First-principles data

rutile SnO2 in P42/mnm, Cd on Sn's site, in its lowest form at each charge | DFT-r2SCAN (remark: the supercell may bias an open shell's anisotropy; not checked against measurements) | lowest principal value of the elastic dipole (positive if it expands the crystal) (charge -1, Fermi level at the valence band top): 5.5 eV | middle principal value of the elastic dipole (positive if it expands the crystal) (charge -1, Fermi level at the valence band top): 10.4 eV | highest principal value of the elastic dipole (positive if it expands the crystal) (charge -1, Fermi level at the valence band top): 11.9 eV